When YInN2 (No. 166) is calculated with LDA, the mean electron mass is 0.20 electron masses.
We ran GFN1-xTB (tight binding) on WS2 (No. 194) (remark: doubtful) and found that its mean electron mass is 0.87 electron masses.
We ran LAK on HfSnCO (No. 160) and found that its mean electron mass is 0.87 electron masses.
We ran PBE on MgZnSn2Se4 (No. 6) (2 + 2 superlattice) and found that its mean electron mass is 0.29 electron masses.
We ran PBEsol+D3 on Al3Ga3P4As2 (No. 8) (2 + 2 superlattice) and found that its mean electron mass is 0.33 electron masses.
When tetragonal perovskite PbTiO3 is calculated with LDA+U (remark: doubtful), the mean electron mass is 1.13 electron masses.
When GaAlP2 (No. 156) is calculated with GLLB-SC, the mean electron mass is 0.30 electron masses.
When Cs2MgCdBr6 (No. 164) (1 + 1 superlattice) is calculated with vdW-DF-cx, the mean electron mass is 0.44 electron masses.
We ran LDA on K4BrClI2 (Cm) (1 + 1 superlattice) and found that its mean electron mass is 0.34 electron masses.
We ran mBJ on Mg2ZnCdTe4 (No. 115) (1 + 1 superlattice) and found that its mean electron mass is 0.21 electron masses.
When Zn2AlInP2S2 (No. 160) (1 + 1 superlattice) is calculated with LDA, the mean electron mass is 0.14 electron masses.
We ran PBEsol on BaSrTi2O6 (No. 123) (1 + 1 superlattice) and found that its mean electron mass is 0.55 electron masses.
When Sn2GeSiO8 (No. 6) is calculated with r2SCAN, the mean electron mass is 0.26 electron masses.
When CdMgO2 (P-4m2) is calculated with mBJ, the mean electron mass is 0.39 electron masses.
We ran PBE on Mg2Zn2SSe2Te (No. 42) (1 + 1 superlattice) and found that its mean electron mass is 0.15 electron masses.
We ran PBE on NaLiNb2O6 (No. 146) (remark: doubtful: the result may have an error that comes from the set-up or the analysis) and found that its mean electron mass is 1.41 electron masses.
When CdMgZn2Se2S2 (No. 156) (2 + 2 superlattice) is calculated with LDA, the mean electron mass is 0.12 electron masses.
When SiC (P-6m2) is calculated with GFN1-xTB (tight binding), the mean electron mass is 0.84 electron masses. When SiC (phase not stated) is measured, the electron mass is 0.6 m_e (mean value).
When ZrSnS2Se2 (No. 5) (1 + 1 superlattice) is calculated with PBE, the mean electron mass is 0.68 electron masses.
When LiGaSe2 (No. 164) is calculated with PBEsol, the mean electron mass is 0.30 electron masses.
We ran PBE on Mg4S2SeTe (No. 6) and found that its mean electron mass is 0.22 electron masses.
We ran WC on Cd3ZnS2TeSe (Pm) (2 + 2 superlattice) and found that its mean electron mass is 0.08 electron masses.
When Cs2Ca2Br3Cl3 (No. 164) (2 + 2 superlattice) is calculated with PBE, the mean electron mass is 0.52 electron masses.
We ran PBE on YNbO4 (I-4m2) (remark: doubtful) and found that its mean electron mass is 0.48 electron masses.